1. Si$_{0.5}$Ge$_{0.5}$(100)-(2×1) with one H per dimer atom, etch step (*Si)2(*SiH)GeH + F2(g) → (*Si)2GeHF + *SiHF (F2 breaking the Ge-Si dimer bond), one Ge at the site coordinated before the step to H at 1.54 Å and Si at 2.40, 2.41 and 2.44 Å, 1.22 nm² simulation cell: r²SCAN+rVV10 (remark: one random arrangement of the alloy) d_Ge-F (new bond, product) 1.77 Å, d_Si-F (new bond, product) 1.60 Å